With detailed balance with unit sticking on r2SCAN+rVV10//rev-vdW-DF2, we obtain for CH2CCHCCH adsorbed on the Al-terminated RuAl(100) surface (remark: the same calculation in rev-vdW-DF2 missed its lab check on binding energies) a log10 of the desorption rate constant in s⁻¹ (200 °C) of -14.3, a log10 of the desorption rate constant in s⁻¹ (300 °C) of -8.3 and a log10 of the desorption rate constant in s⁻¹ (400 °C) of -4.1.

Calculations on CH2CO adsorbed on the Rh (211) facet with detailed balance with unit sticking on RPBE//rev-vdW-DF2 (remark: the same calculation in rev-vdW-DF2 missed its lab check on binding energies) yield a log10 of the desorption rate constant in s⁻¹ (200 °C) of 9.0, a log10 of the desorption rate constant in s⁻¹ (300 °C) of 10.6 and a log10 of the desorption rate constant in s⁻¹ (400 °C) of 11.7.

With detailed balance with unit sticking on RPBE//rev-vdW-DF2, we obtain for AlF2I adsorbed on RhAl(110) exposing both Al and Rh atoms (remark: the same calculation in rev-vdW-DF2 missed its lab check on binding energies; a pose with a barely broken bond is lower; some starts fell apart, so it may be short-lived) a log10 of the desorption rate constant in s⁻¹ (200 °C) of 5.1, a log10 of the desorption rate constant in s⁻¹ (300 °C) of 7.3 and a log10 of the desorption rate constant in s⁻¹ (400 °C) of 8.8.

With detailed balance with unit sticking on RPBE//rev-vdW-DF2, we obtain for AlBr2Cl adsorbed on Al-terminated γ-TiAl(110) (remark: the same calculation in rev-vdW-DF2 missed its lab check on binding energies) a log10 of the desorption rate constant in s⁻¹ (200 °C) of 4.7, a log10 of the desorption rate constant in s⁻¹ (300 °C) of 6.8 and a log10 of the desorption rate constant in s⁻¹ (400 °C) of 8.2.

With detailed balance with unit sticking on rev-vdW-DF2, we obtain for Ru(dmpd)2 adsorbed on Ru(10-11) (dmpd: 2,4-dimethylpentadienyl) (remark: this method missed its lab check on binding energies) a log10 of the desorption rate constant in s⁻¹ (200 °C) of 3.2, a log10 of the desorption rate constant in s⁻¹ (300 °C) of 5.6 and a log10 of the desorption rate constant in s⁻¹ (400 °C) of 7.3.

Calculations on Al(N(CH3)2)2(iPr-amd) adsorbed on Al/Co-terminated CoAl(110) (iPr-amd: N,N'-diisopropylacetamidinate) with detailed balance with unit sticking on rev-vdW-DF2 (remark: this method missed its lab check on binding energies) yield a log10 of the desorption rate constant in s⁻¹ (200 °C) of 2.2, a log10 of the desorption rate constant in s⁻¹ (300 °C) of 5.7 and a log10 of the desorption rate constant in s⁻¹ (400 °C) of 8.1.

With detailed balance with unit sticking on rev-vdW-DF2, we obtain for SiH3N(CH3)2 adsorbed on NiSi(111) exposing both Ni and Si atoms (remark: this method missed its lab check on binding energies; some starts fell apart, so it may be short-lived) a log10 of the desorption rate constant in s⁻¹ (200 °C) of 6.2, a log10 of the desorption rate constant in s⁻¹ (300 °C) of 8.2 and a log10 of the desorption rate constant in s⁻¹ (400 °C) of 9.6.

Calculations on the CH3CCH adsorbate on (021)-oriented C49 TiSi2 terminated by its Si plane (lattice constants a < c < b) with detailed balance with unit sticking on optB88-vdW//rev-vdW-DF2 (remark: the same calculation in rev-vdW-DF2 missed its lab check on binding energies) yield a log10 of the desorption rate constant in s⁻¹ (200 °C) of -4.5, a log10 of the desorption rate constant in s⁻¹ (300 °C) of -0.6 and a log10 of the desorption rate constant in s⁻¹ (400 °C) of 2.1.

Calculations on CH3Br adsorbed on the Si-terminated TiSi(210) surface (b < c < a) with detailed balance with unit sticking on rev-vdW-DF2 (remark: this method missed its lab check on binding energies) yield a log10 of the desorption rate constant in s⁻¹ (200 °C) of 7.3, a log10 of the desorption rate constant in s⁻¹ (300 °C) of 8.6 and a log10 of the desorption rate constant in s⁻¹ (400 °C) of 9.5.

Calculations on adsorbed 1,3-C6H8 (cyclohexadiene) on Ir(111) (chd: 1,3-cyclohexadiene) with detailed balance with unit sticking on optB88-vdW//rev-vdW-DF2 (remark: the same calculation in rev-vdW-DF2 missed its lab check on binding energies) yield a log10 of the desorption rate constant in s⁻¹ (200 °C) of -6.3, a log10 of the desorption rate constant in s⁻¹ (300 °C) of -1.9 and a log10 of the desorption rate constant in s⁻¹ (400 °C) of 1.1.

Calculations on ZnI2 adsorbed on the Mo (110) facet with detailed balance with unit sticking on r2SCAN+rVV10//rev-vdW-DF2 (remark: the same calculation in rev-vdW-DF2 missed its lab check on binding energies; a bond is so stretched that an adsorbate may be little more than its pieces; some starts fell apart, so it may be short-lived) yield a log10 of the desorption rate constant in s⁻¹ (200 °C) of -25.7, a log10 of the desorption rate constant in s⁻¹ (300 °C) of -18.5 and a log10 of the desorption rate constant in s⁻¹ (400 °C) of -13.4.

With detailed balance with unit sticking on rev-vdW-DF2, we obtain for cyclo[CH2CH2CH2CHCH] on Si-terminated PtSi(011) (axes b < a < c) (remark: this method missed its lab check on binding energies) a log10 of the desorption rate constant in s⁻¹ (200 °C) of -0.7, a log10 of the desorption rate constant in s⁻¹ (300 °C) of 2.6 and a log10 of the desorption rate constant in s⁻¹ (400 °C) of 4.9.

With detailed balance with unit sticking on r2SCAN+rVV10//rev-vdW-DF2, we obtain for Cu(iPr-amd) adsorbed on Al-terminated θ-CuAl2(001) (iPr-amd: N,N'-diisopropylacetamidinate) (remark: the same calculation in rev-vdW-DF2 missed its lab check on binding energies) a log10 of the desorption rate constant in s⁻¹ (200 °C) of -28.8, a log10 of the desorption rate constant in s⁻¹ (300 °C) of -20.3 and a log10 of the desorption rate constant in s⁻¹ (400 °C) of -14.4.

Calculations on Al(CH3)3 adsorbed on IrAl(110) exposing both Al and Ir atoms with detailed balance with unit sticking on RPBE//rev-vdW-DF2 (remark: the same calculation in rev-vdW-DF2 missed its lab check on binding energies; a bond is so stretched that an adsorbate may be little more than its pieces; some starts fell apart, so it may be short-lived) yield a log10 of the desorption rate constant in s⁻¹ (200 °C) of 10.0, a log10 of the desorption rate constant in s⁻¹ (300 °C) of 11.3 and a log10 of the desorption rate constant in s⁻¹ (400 °C) of 12.1.

With detailed balance with unit sticking on optB88-vdW//rev-vdW-DF2, we obtain for HCHO adsorbed on TiN(100) exposing both N and Ti atoms (remark: the same calculation in rev-vdW-DF2 missed its lab check on binding energies) a log10 of the desorption rate constant in s⁻¹ (200 °C) of 2.9, a log10 of the desorption rate constant in s⁻¹ (300 °C) of 5.3 and a log10 of the desorption rate constant in s⁻¹ (400 °C) of 7.0.

Calculations on Al(N(CH3)2)2(Me-amd) adsorbed on Al/Sc-terminated Al3Sc(111) (Me-amd: N,N'-dimethylacetamidinate) with detailed balance with unit sticking on optB88-vdW//rev-vdW-DF2 (remark: the same calculation in rev-vdW-DF2 missed its lab check on binding energies) yield a log10 of the desorption rate constant in s⁻¹ (200 °C) of 1.4, a log10 of the desorption rate constant in s⁻¹ (300 °C) of 4.8 and a log10 of the desorption rate constant in s⁻¹ (400 °C) of 7.2.